With DFT-PBEsol, we obtain for AuBiIn [F-43m] a V/N of 26 Å^3/atom. Calculations on HfC2 [P6/mmm] (on the lattice of HfB2) with MS2 yield a computed band gap Eg of 0.0 eV.